Within rev-vdW-DF2//r2SCAN+rVV10, a neutral Sc atom on Al's site in AlN(0001):H (H-covered to 0.75 monolayer, 1.00 nm² periodic surface cell) (remark: r2SCAN+rVV10 missed its lab check; includes a rearrangement of the surface) is found to have a segregation energy from the fifth atomic layer to a covered site in the top atomic layer (negative if favorable) of -1.07 eV, a segregation energy from the fifth atomic layer to a threefold top-layer site (negative if favourable) of -1.06 eV and a segregation energy E_seg in the third atomic layer relative to the fifth (negative if favourable) of 0.08 eV.

A neutral As atom on N's site in H-covered AlN(000-1) surface (H atop 3 of 4 outermost atoms, 1.00 nm² lateral cell) was studied in RPBE//r2SCAN+rVV10 (remark: r2SCAN+rVV10 missed its lab check; includes a rearrangement of the surface), where its segregation energy from the fifth atomic layer to the top atomic layer (a covered site) (negative if favourable) equals -1.61 eV, its segregation energy from the fifth atomic layer to the top atomic layer (a threefold site) (negative if favourable) equals -3.08 eV and its segregation energy from the fifth to the third atomic layer, negative if favorable equals -0.25 eV.